DFT results

Q: What does DFT-r2SCAN give for Ni2Rh4Pt3 (C2/m, #12)?
A: The states at Fermi level with spin-orbit coupling is 1.15 per eV per atom and the cohesive energy with spin-orbit coupling is 5.10 eV/atom.

Q: What does DFT-r2SCAN give for Pd3Pt3Al2 (Pmmm, #47)?
A: The resistivity times mean free path along worst axis is 10.2 ×10⁻¹⁶ Ω m².

Q: What does DFT-r2SCAN give for Y2NiGe3 (Pmm2, #25)?
A: The mean Bader basin volume (Y) is 15.9 Å³, the mean Bader basin volume (Ni) is 17.9 Å³ and the mean Bader basin volume (Ge) is 22.8 Å³.

Q: What does DFT-r2SCAN give for La3NiRu (Pmmn, #59)?
A: The volume is 26.1 Å³ per atom.

Q: What does DFT-r2SCAN give for Mn5Al2B2 (Cmce, #64)?
A: The bulk modulus is 122 GPa.

Task: estimate the r2SCAN+U result for CsCdUI6 (P312, #149).
Answer: magnetisation 0.074 T

Q: What does DFT-r2SCAN give for YAlGe (Cmcm, #63)?
A: The elastic constant (C11) is 173 GPa, the elastic constant (C12) is 58.9 GPa, the elastic constant (C13) is 32.1 GPa, the elastic constant (C22) is 153 GPa, the elastic constant (C23) is 40.3 GPa and the elastic constant (C33) is 201 GPa.

Q: What does DFT-r2SCAN give for Sc2CuSe (Cmcm, #63)?
A: The mean Bader charge (Sc) is 1.55 e, the mean Bader charge (Cu) is -1.60 e and the mean Bader charge (Se) is -1.51 e.

Q: What does DFT-r2SCAN give for SrIr12B6 (R-3m, #166)?
A: The unscreened plasma energy of free electrons is 2.92 eV, the least unscreened plasma energy over polarisations is 2.77 eV, the lowest plasmon is 22.13 eV, the sunlight absorbed by an opaque piece is 42 %, the daylight through a 10 nm film is 18 % and the width of hyperbolic range is 0.00 eV.

Q: What does DFT-r2SCAN give for La3Zn2In (Cmmm)?
A: The calculated band gap is 0.00 eV.

Task: estimate the DFT-r2SCAN result for NdZn2 (Imma, #74).
Answer: unscreened plasma energy of free electrons 3.84 eV, least unscreened plasma energy over polarisations 3.56 eV, lowest plasmon 12.61 eV, plasmonic quality −ε1/ε2 at 633 nm 0.27, sunlight absorbed by an opaque piece 40 % and daylight through a 10 nm film 31 %

Q: What does DFT-r2SCAN give for VNi14Sb (P4/mmm, #123)?
A: The net moment is 0.36 μB per atom.

Task: estimate the r2SCAN+rVV10 result for NH4TlCl4 (I41/a, #88).
Answer: shear modulus 5.5 GPa, Young's modulus 15.0 GPa, Poisson ratio 0.35, density 3.27 g/cm³, hydrostatic bulk modulus 16.9 GPa and universal anisotropy index 1.2

Task: estimate the r2SCAN shifted to the HSE06 gap result for lithium tellurate (P4122, #91).
Answer: onset of direct absorption at 1 per μm 4.74 eV, calculated onset above band gap 0.31 eV, onset of direct absorption at 10 per μm 5.17 eV, direct absorption at 589 nm 0.00 per μm and efficiency of an ideal solar cell 0.5 μm thick by direct absorption 0.0 %

Task: estimate the r2SCAN+U result for BaMoO3 (C2221).
Answer: bulk over shear modulus 2.06, longitudinal sound speed 5.01 km/s, transverse sound speed 2.72 km/s, mean sound speed 3.03 km/s, Debye temperature 371 K and minimum lattice thermal conductivity 0.98 W/(m K)

Q: What does DFT-r2SCAN give for Ra2Cu2NpS5 (C2/m, #12)?
A: The electron density of states mass is 7.7 m_e, the effective density of conduction states at 300 K is 5.4e+20 per cm³, the distance to the next conduction band of its spin is 0.01 eV, the hole mass is 1.3 m_e, the hole density of states mass is 1.7 m_e and the effective density of valence states at 300 K is 5.6e+19 per cm³.

Task: estimate the DFT-r2SCAN result for ScMgPd4Ga2 (P4/mmm, #123).
Answer: plasma frequency 6.17 eV, rms Fermi velocity 7.04 ×10⁵ m/s, resistivity times mean free path 9.39 ×10⁻¹⁶ Ω m², lowest plasma frequency 5.39 eV, highest plasma frequency 6.52 eV and resistivity times mean free path along best axis 8.80 ×10⁻¹⁶ Ω m²

Task: estimate the DFT-r2SCAN result for Ti2Nb2Ir (I4/mmm, #139).
Answer: mean Bader charge (Ti) 1.20 e, mean Bader charge (Nb) -0.30 e and mean Bader charge (Ir) -1.81 e

Task: estimate the DFT-r2SCAN result for La6In2Sb (P-62m, #189).
Answer: plasma frequency 1.65 eV, rms Fermi velocity 2.11 ×10⁵ m/s, resistivity times mean free path 41.1 ×10⁻¹⁶ Ω m², lowest plasma frequency 1.14 eV, highest plasma frequency 2.36 eV and resistivity times mean free path along best axis 20.6 ×10⁻¹⁶ Ω m²

Task: estimate the DFT-HSE06 result for Tl3Tb2YTe6 (C2/m, #12) (remark: 4f levels left out).
Answer: calculated band gap 0.96 eV

Q: What does DFT-r2SCAN give for ScZr2Co (Pnma, #62)?
A: The resistivity times mean free path along worst axis is 34.4 ×10⁻¹⁶ Ω m².

Task: estimate the DFT-r2SCAN result for LiSr2C3H (P4/mbm).
Answer: energy of formation -0.32 eV per atom

Q: What does DFT-r2SCAN give for Mg2NiCu5 (P4/mmm, #123)?
A: The states at the Fermi level per eV per atom of its element (Ni 3d) is 0.69 and the states at the Fermi level per eV per atom of its element (Cu 3d) is 0.088.

Q: What does DFT-r2SCAN give for CsBaPdO3 (C2/m, #12)?
A: The electron density of states mass is 9.2 m_e, the effective density of conduction states at 300 K is 7e+20 per cm³, the distance to the next conduction band of its spin is 0.00 eV, the hole mass is 4.7 m_e, the hole density of states mass is 10 m_e and the effective density of valence states at 300 K is 8.5e+20 per cm³.